We ran DFT-r2SCAN on PtCo6Fe (space group #12) and found that its calculated energy band gap is 0.00 eV. We ran DFT-HSE06 on GaKP2O7 (space group #14) and found that its calculated energy band gap is 6.69 eV. We ran DFT-HSE06 on CdLiSb (space group #216) and found that its calculated energy band gap is 1.05 eV. When Ag2RhBa3 (space group #62) is calculated with DFT-r2SCAN, the calculated energy band gap is 0.00 eV. When Mn2NbSi (space group Fm-3m) is calculated with DFT-r2SCAN, the calculated energy band gap is 0.00 eV. When AgRb2F5 (space group #123) is calculated with DFT-HSE06, the calculated energy band gap is 2.17 eV. We ran r2SCAN+rVV10 on N2O4IF5 (space group #2) and found that its calculated energy band gap is 2.00 eV. We ran DFT-r2SCAN on NiTaB (space group #62) and found that its calculated energy band gap is 0.00 eV.